Computed values

Within DFT-PBEsol, Ca2PdIn (#123) is found to have an elastic Debye temperature of 233.9 K.
In4GaAs4Sb (#44) was studied in DFT-PBEsol, where its volume equals 28 Å³/atom.
Within HSE12s, a (010)-oriented surface of Ca5MgS6 (#12) (11.8 Å film) is found to have a calculated band gap of 3.4 eV.
Within DFT-HSE06, a (001)-oriented surface of Ru6Al5P (#71) (6.3 Å film) is found to have a calculated band gap of 0.0 eV.
A (100)-oriented surface of NdRh2B2C (#139) (3.8 Å film) was studied in PBEsol+SOC, where its work function equals 4.0 eV.
TiNbWN3 (#174) was studied in MVS, where its density of states within about 0.4 eV of the Fermi level equals 0.058 states/eV per atom.
N substituting for O (6-fold site) in Ac2O3 (P-3m1) (1 in 27) was studied in DFT-PBEsol (remark: doubtful: two programs disagree under PBEsol), where its largest spin moment on one atom equals 0.795 μB.
Within rVV10, Pb8Sn4S9BrSe2 (#1) (middle pair) is found to have a shortest distance between the two Br atoms of 6.138 Å.